[DFT-PBEsol] amorphous Si2N2O with 1.7 NH2, 3.4 OH and 3.4 NH per nm², band of the N-H stretch of hydrogen-bonded NH bonded to two Si (the lower in wavenumber of 2 such; one mode per cell), 1.2 nm² cell (remark: not checked against measurements; one small patch, and a learned potential made the glass): surface-normal component of the infrared intensity per cell = 11 km/mol
[rev-vdW-DF2] Si(111) slab with a single H atom adsorbed on every top-layer atom, band of the C-H stretch of CH2 bonded to C and N (the higher in wavenumber of 2 such; 3 modes per cell) at the reacting site after the step Si-H* + Hf(NEtMe)4 → Si-Hf(NEtMe)3* + HNEtMe, slab model with a cell area of 1.2 nm² (remark: not checked against measurements; the product may have lower forms): surface-normal component of the infrared intensity per cell = 4.1 km/mol
[rev-vdW-DF2] amorphous SiO2 with a surface OH density of 4.1 nm⁻², band of the antisymmetric C-H stretch of CH3 bonded to Si (4 modes per cell) at the reacting site before the step O-H* + O-SiMe2(NMe2)* → (O)2SiMe2* + HNMe2 (earlier: SiMe2(NMe2)2 binds at O-H and loses NMe2 as HNMe2), slab model with a cell area of 1.5 nm² (remark: not checked against measurements; one small patch, and a learned potential made the glass): surface-normal component of the infrared intensity per cell = 10 km/mol
[DFT-PBEsol] HfO2(-111) (monoclinic, hydroxylated, terminal OH 2.3/nm², bridging OH 2.3/nm²), band of the skeletal bend at C bonded to two C and N (mixed with the Hf-N stretch of NH bonded to C and Hf; skeletal bend at Hf bonded to N and six O; the 4th highest in wavenumber of 4 such; one mode per cell) at the reacting site after the step OH* + aniline → NHPh* + H2O, slab model with a cell area of 1.3 nm² (remark: not checked against measurements; the product may have lower forms; less sure, as it couples to atoms that were held): surface-normal component of the infrared intensity per cell = 4.0 km/mol
[rev-vdW-DF2] otherwise H-covered 3C-SiC(001)-2×1, band of the bend of SiH bonded to two C and Si (the higher in wavenumber of 2 such; one mode per cell) at the reacting site before the step C2H2(g) → C2H2* (at the two atoms of one dimer (bare Si and bare Si)), slab model with a cell area of 1.5 nm² (remark: not checked against measurements; less sure, as it couples to atoms that were held): surface-normal component of the infrared intensity per cell = 0.0 km/mol
[rev-vdW-DF2] (0001) surface of β-Si3N4 bearing 6.0 NH2 and 6.0 NH per square nanometer, band of the antisymmetric N-C stretch of CH3 bonded to N (mixed with the skeletal bend at Si bonded to C and three N; 2 modes per cell) at the reacting site after the step N-H* + SiMe2(NMe2)2 → N-SiMe(NMe2)2* + CH4, slab model with a cell area of 1.5 nm² (remark: not checked against measurements; the product may have lower forms): surface-normal component of the infrared intensity per cell = 33 km/mol
[DFT-PBEsol] hydroxylated rutile SnO2(110), with 4.7 terminal OH and 4.7 bridging OH per nm², band of the bend of OH bonded to two Sn (the lower in wavenumber of 2 such; 6 modes per cell), slab model with a cell area of 1.3 nm² (remark: not checked against measurements): surface-normal component of the infrared intensity per cell = 73 km/mol
[rev-vdW-DF2] AlN(10-10) surface with each top-layer Al capped by one NH2 and each top-layer N by one H, band of the symmetric N-H stretch of weakly hydrogen-bonded NH2 bonded to Al (2 modes per cell) at the reacting site before the step N-H* + SiMe3(NMe2) → N-SiMe3* + HNMe2, slab model with a cell area of 0.9 nm² (remark: not checked against measurements): surface-normal component of the infrared intensity per cell = 0.2 km/mol